Calculated properties

HSE06 gives Co3Si (cobalt silicide) (space group Pm-3m) an average DOS within approximately ±0.4 eV of the Fermi level of 0.263 states/eV per atom, a spin polarization ratio near the Fermi energy of -3.42 %, a Γ-point frequency of the computational cell's topmost phonon branch of 354.3 cm^-1 and a maximum local spin moment of 1.790 μ_B. optB86b-vdW predicts that intermetallic ScZrIn (space group Cmcm) has an average DOS within approximately ±0.4 eV of the Fermi level of 1.227 states/eV per atom. LDA predicts that HfScTi2P2 (hafnium scandium titanium phosphide) (space group P4mm) has an average DOS within approximately ±0.4 eV of the Fermi level of 0.614 states/eV per atom. rVV10 gives La2YCl3 (lanthanum yttrium chloride) (space group C2/m) an average DOS within approximately ±0.4 eV of the Fermi level of 0.842 states/eV per atom, a Hill-averaged shear modulus GH of 12.07 GPa, a Hill Young's modulus EH of 31.11 GPa, a Γ-point frequency of the computational cell's topmost phonon branch of 250.1 cm^-1, an enthalpy of mixing ΔH_mix from the R-3m end members YCl and LaCl of -17.46 meV per atom and a Poisson's ratio (Hill) of 0.288. HSE06 predicts that intermetallic Pt2FePd5 (space group I4/mmm) has an average DOS within approximately ±0.4 eV of the Fermi level of 0.540 states/eV per atom, a spin polarization ratio near the Fermi energy of -49.69 %, a Γ-point frequency of the computational cell's topmost phonon branch of 234.3 cm^-1 and a maximum local spin moment of 3.825 μ_B. TPSS predicts that TaSi7C2Ge6 (space group Imm2) has an average DOS within approximately ±0.4 eV of the Fermi level of 0.230 states/eV per atom. HSE06 predicts that FeSn2 (iron distannide) (space group P4/mmm) has an average DOS within approximately ±0.4 eV of the Fermi level of 0.254 states/eV per atom, a spin polarization ratio near the Fermi energy of 28.97 %, a Γ-point frequency of the computational cell's topmost phonon branch of 195.9 cm^-1 and a maximum local spin moment of 2.705 μ_B. In the lab, FeSn2 (tetragonal, I4/mcm) shows an ordered moment of 1.6 μB (for Fe, neutron diffraction). r²SCAN predicts that β′-CuZn has an average DOS within approximately ±0.4 eV of the Fermi level of 0.236 states/eV per atom. r2SCAN+SOC gives W3TiV2C6 (tungsten titanium vanadium carbide) (space group P3m1) an average DOS within approximately ±0.4 eV of the Fermi level of 0.474 states/eV per atom. HSE06+D3(BJ) predicts that Ta2NbVS8 (tantalum niobium vanadium sulfide) (space group Pmm2) has an average DOS within approximately ±0.4 eV of the Fermi level of 0.148 states/eV per atom, a spin polarization ratio near the Fermi energy of 7.23 % and a maximum local spin moment of 1.460 μ_B. LDA predicts that B6N5Sb (space group Pmm2) has an average DOS within approximately ±0.4 eV of the Fermi level of 0.110 states/eV per atom. r²SCAN gives V5Ge (vanadium germanide) (space group Cmmm) an average DOS within approximately ±0.4 eV of the Fermi level of 0.924 states/eV per atom. HSE06 predicts that intermetallic ScRh5 (space group Cmmm) has an average DOS within approximately ±0.4 eV of the Fermi level of 0.798 states/eV per atom. LDA predicts that intermetallic Nb2VAl3 (space group C2/m) has an average DOS within approximately ±0.4 eV of the Fermi level of 0.631 states/eV per atom. HISS gives intermetallic HfTa2Cu (space group P4/mmm) an average DOS within approximately ±0.4 eV of the Fermi level of 0.717 states/eV per atom and a Γ-point frequency of the computational cell's topmost phonon branch of 186.2 cm^-1. r²SCAN predicts that GdIr2Si2 (gadolinium iridium silicide) (space group I4/mmm) (under biaxial strain of -2% in the (001) plane) has an average DOS within approximately ±0.4 eV of the Fermi level of 0.296 states/eV per atom, a Γ-point frequency of the computational cell's topmost phonon branch of 475.0 cm^-1, a maximum local spin moment of 7.179 μ_B, an energy relative to the unstrained structure of 17.55 meV per atom and an average of the two in-plane principal stresses (tension taken as positive) of -8.680 GPa. PBEsol gives intermetallic Gd2In (space group P63/mmc) an average DOS within approximately ±0.4 eV of the Fermi level of 1.767 states/eV per atom, a spin polarization ratio near the Fermi energy of -26.35 %, a Γ-point frequency of the computational cell's topmost phonon branch of 139.3 cm^-1 and a maximum local spin moment of 7.312 μ_B. rev-vdW-DF2 gives Mo3Se6TaTe2 (space group P2/m) an average DOS within approximately ±0.4 eV of the Fermi level of 0.550 states/eV per atom. LDA gives BaCu (space group P63/mmc) an average DOS within approximately ±0.4 eV of the Fermi level of 0.757 states/eV per atom. HSE06 predicts that Ca2IrAgN (calcium iridium silver nitride) (space group P4/mmm) has an average DOS within approximately ±0.4 eV of the Fermi level of 0.341 states/eV per atom and a Γ-point frequency of the computational cell's topmost phonon branch of 879.6 cm^-1. HISS gives Ti3Hf (space group P63/mmc) an average DOS within approximately ±0.4 eV of the Fermi level of 0.625 states/eV per atom and a Γ-point frequency of the computational cell's topmost phonon branch of 274.5 cm^-1. HSE06 gives Mo3Se2Te6Ti (space group P3m1) (uniaxially strained by +2% along [1-100]) an average DOS within approximately ±0.4 eV of the Fermi level of 0.122 states/eV per atom. LDA gives intermetallic Nb2Ru (space group Fmmm) an average DOS within approximately ±0.4 eV of the Fermi level of 0.919 states/eV per atom. r2SCAN+D4+SOC gives ordered CdCuS1.75Se0.25 (space group P3m1) an average DOS within approximately ±0.4 eV of the Fermi level of 0.614 states/eV per atom.